When FeO2 (Ima2) is calculated with r2SCAN+U (remark: the magnetic order is undecided), the largest atomic moment is 3.12 μB and the magnetisation is 0.00 T.